{"compound": "the reaction BH3* + F* → BH2* + HF* on Mo(321) precovered with 10.8 F per nm²", "system": "1.11 nm² cell", "method": "harmonic transition-state theory on RPBE//rev-vdW-DF2", "log10 of the reverse reaction rate per site in s⁻¹ at unit coverages and 300 °C": 5.7}
{"compound": "attack of H3PO4(aq) that breaks the Si–N bond of Si(NH2)2(OH)-NHSiH3 (a cluster representing silicon nitride)", "system": "1 further explicit water, etchant at 1 mol/L, associative path", "method": "r2SCAN-D4/SMD//B3LYP-D4", "remark": "this method missed its lab check; no saddle was found, so a constrained structure stands in for it", "G(TS4) − G(separated reactants) for Si-N cleavage at 25 °C [kJ mol⁻¹]": -45.7}
{"compound": "pristine p(2×2)-reconstructed Ge(100) with buckled dimers", "system": "intact adsorbed MoOCl4, coverage 0.78 per nm²", "method": "r2SCAN on r2SCAN+rVV10 geometries", "remark": "at best metastable, as a reacted form is lower", "change in the vacuum energy level from the adsorbate-free to the adsorbate-covered surface [eV]": 0.40}
{"compound": "4H-silicon carbide", "system": "point defect Rh_i, 4H polytype, charge +2, spin 1/2, about Cs symmetry, nucleus: Si with 4 C at 1.87 to 1.90 Å, 4.02 Å from the atom with the most spin, mean of 2 alike", "method": "DFT-HSE06", "remark": "the isotropic part lacks core polarization", "²⁹Si isotropic hyperfine coupling constant [MHz]": -11.5, "silicon-29 dipolar hyperfine coupling constant (A∥ − A_iso)/2 [MHz]": -1.49}
{"compound": "gas-phase oxidative addition Ru(Me-amd)2(CO) + HI → RuH(Me-amd)2I(CO)", "system": "Me-amd: N,N'-dimethylacetamidinate", "method": "r2SCAN-D4//ωB97X-D3(BJ)", "remark": "the same calculation in ωB97M-V missed its lab check on transition metals' reaction enthalpies; the path may end in a higher isomer of the product", "enthalpy of reaction at 298 K [kJ mol⁻¹]": -101.1}
{"compound": "β-gallium oxide", "space_group": "C2/m", "system": "point defect Mo_Ga, charge +1, spin 1, on the Ga site with 6 O at a mean 2.00 Å, about C1 symmetry, nucleus: Ga with 6 O at 1.92 to 2.08 Å, 3.09 Å from the atom with the most spin", "method": "r2SCAN on HSE06 geometries", "e²qQ/h for ⁶⁹Ga [MHz]": 12.2, "spin-up minus spin-down electron count in the atom's Voronoi cell [electrons]": 0.012}
{"compound": "α-alumina", "system": "nearest-neighbor F_O–F_O pair, charge +1, spin 1/2, about C2 symmetry, nucleus: O with 4 Al at 1.86 to 2.03 Å, 1.86 Å from the atom with the most spin, mean of 2 alike", "method": "DFT-HSE06", "remark": "this charge is never the stable one", "¹⁷O A-tensor eigenvalue of smallest magnitude [MHz]": -59.9, "¹⁷O HFC principal value Aii (second largest in magnitude) [MHz]": -60.1, "¹⁷O principal hyperfine coupling constant (largest in magnitude) [MHz]": -72.6, "core correction A1c to the ¹⁷O Fermi-contact hyperfine coupling [MHz]": 2.07}
{"compound": "the reaction cyclo[CCHCH2CHCCHCH2CH]* + O* → cyclo[CCCH2CHCCHCH2CH]* + OH* on Pt(111)", "method": "optB88-vdW//rev-vdW-DF2", "remark": "not checked against measurements", "ΔE of reaction with adsorbates at infinite separation [eV]": 0.29}